Computed values

MgO, Ti dopant on a Mg site adjacent to a vacancy on the O sublattice (Ti_Mg–V_O), in its lowest form at each charge by r²SCAN (remark: not checked against measurements) → V_rel (q = -1, E_F = VBM) 8.2 Å³, V_rel (q = -1, E_F = CBM) -1.6 Å³
elementary step Al(CH3)2Br* → Al(CH3)2* + Br* on D0₂₃-type ZrAl3(110) with Al termination by rev-vdW-DF2 → stretched Al-Br bond length in the TS geometry (bond breaking) 2.99 Å, modulus of the imaginary harmonic frequency of the transition structure on a rigid slab 33 1/cm, net Bader charge of the adsorbate at the transition state -1.14 e, ZPE correction to the forward barrier 0.00 eV